crystal; space group; method; ΔEf [eV atom⁻¹]
InTaO4; I41/a; r2SCAN; -2.53